With PBE0-D3(BJ), we obtain for the gas-phase reaction Ti(OEt)4 + NH3 → Ti(NH2)(OEt)3 + EtOH a magnitude of the transition state's imaginary frequency of 873 cm-1, a N-H distance in the transition state (breaking bond) of 1.342 Å, a Ti-O distance in the transition state (breaking bond) of 2.137 Å, a O-H distance in the transition state (forming bond) of 1.146 Å and a Ti-N distance in the transition state (forming bond) of 2.108 Å.
Calculations on the gas-phase reaction AlH2(CH3) → AlH(CH2) + H2 with PBE0-D3(BJ) yield a magnitude of the transition state's imaginary frequency of 861 cm-1, a C-H distance in the transition state (breaking bond) of 1.763 Å, a Al-H distance in the transition state (breaking bond) of 1.786 Å and a H-H distance in the transition state (forming bond) of 0.933 Å.
With PBE0-D3(BJ), we obtain for the gas-phase reaction MoCp(allyl)(CO)2 + H2 → Mo(allyl)H(CO)2 + CpH a magnitude of the transition state's imaginary frequency of 849 cm-1, a H-H distance in the transition state (breaking bond) of 1.276 Å, a Mo-C distance in the transition state (breaking bond) of 2.785 Å, a C-H distance in the transition state (forming bond) of 1.318 Å and a Mo-H distance in the transition state (forming bond) of 1.782 Å.
Calculations on the gas-phase reaction ZnMe(OMe) → ZnHMe + HCHO with PBE0-D3(BJ) yield a magnitude of the transition state's imaginary frequency of 396 cm-1, a C-H distance in the transition state (breaking bond) of 1.739 Å, a Zn-O distance in the transition state (breaking bond) of 2.127 Å and a Zn-H distance in the transition state (forming bond) of 1.622 Å.
With PBE0-D3(BJ), we obtain for the gas-phase reaction Se(OiPr)2 → SeH(OiPr) + Me2CO a magnitude of the transition state's imaginary frequency of 525 cm-1, a C-H distance in the transition state (breaking bond) of 1.245 Å, a Se-O distance in the transition state (breaking bond) of 2.003 Å and a Se-H distance in the transition state (forming bond) of 1.756 Å.